Simulation summary

Task: estimate the vdW-DF-C09 result for rock-salt CdS in Fm-3m (+4.5% uniaxial strain along [001], other dimensions held).
Answer: lowest Γ-point phonon frequency excluding acoustic modes (imaginary reported as negative) 50.12 cm⁻¹

Task: estimate the DFT (PBEsol) result for ClHK$_2$S in P2$_1$/m, No. 11.
Answer: low-frequency dielectric constant 6.1

Q: What does DFT (PBEsol) give for ScPO4 in Cmmm (remark: doubtful)?
A: The direction-averaged optical dielectric constant is 4.480 and the n$_{avg}$ (long-wavelength limit, mean over directions) is 2.117.

Task: estimate the r2SCAN-L result for Ag$_3$CaGa$_2$ in Cmmm, No. 65 (under biaxial strain of +2% in the (001) plane, other dimensions fixed) (remark: doubtful).
Answer: strain energy E$_s$ 6.691 meV/atom

Task: estimate the MACE-MPA-0 (machine-learned potential) result for BGa$_2$In$_2$Sb$_5$ in I$\bar{4}$m2, No. 119.
Answer: volume 29.7 Å³ per atom

Q: What does DFT-LDA give for Cu$_2$MgRh in I4/mmm, No. 139?
A: The density of electronic states g(E) within roughly 0.2 eV on either side of the Fermi level is 0.517 states/eV per atom and the avg. Fermi velocity v$_F$ is 4.520 10⁵ m/s.

Task: estimate the DFT-LDA result for AlCNSi in P3m1, No. 156 (under biaxial strain of +2.4% in the (0001) plane, other dimensions fixed).
Answer: strain energy E$_s$ 20.27 meV/atom and mean in-plane stress σ$_∥$ (positive = tensile) 12.60 GPa

Task: estimate the DFT (PBEsol) result for AlLuO$_3$ in P2$_1$/m, No. 11.
Answer: bulk modulus 150 GPa

Q: What does HSE06 hybrid DFT give for CaGeO3 perovskite in Pnma (-0.75% biaxial strain in the (100) plane)?
A: The theoretical energy gap is 4.04 eV.

Q: What does PBE0 give for AlAsIn$_3$N$_3$ in Cm, No. 8?
A: The theoretical energy gap is 1.25 eV.

Task: estimate the r2SCAN meta-GGA result for AsGa$_2$InSb$_2$ in P3m1, No. 156 (under biaxial strain of -4.5% in the (10$\bar{1}$0) plane, other dimensions fixed) (remark: without LO-TO splitting).
Answer: highest-frequency Γ mode without LO–TO splitting 246 cm⁻¹

Q: What does DFT (PBEsol) give for AuLaO$_2$ in R$\bar{3}$m, No. 166 (keeping the AgLaO$_2$ lattice)?
A: The lowest Γ-point phonon frequency excluding acoustic modes (imaginary reported as negative) is 84.27 cm⁻¹, the direction-averaged optical dielectric constant is 5.261, the n$_{avg}$ (long-wavelength limit, mean over directions) is 2.294 and the extraordinary minus ordinary refractive index is -0.020.

Q: What does r2SCAN meta-GGA give for Cs3YNb2O8 in P-3m1?
A: The formation energy per atom is -2.85 eV/atom.

Q: What does EAM (force field) give for TaW$_3$ in Cmcm, No. 63 (remark: without LO-TO splitting)?
A: The highest-frequency Γ mode without LO–TO splitting is 220 cm⁻¹.

Task: estimate the WC+SOC result for RuV$_2$ in I4/mmm, No. 139.
Answer: density of electronic states g(E) within roughly 0.2 eV on either side of the Fermi level 0.748 states/eV per atom and avg. Fermi velocity v$_F$ 4.129 10⁵ m/s

Q: What does PET-OMAD-S (machine-learned potential) give for ordered In0.5Ga0.25Al0.25P in Pm, no. 6?
A: The volume is 22.8 Å³ per atom.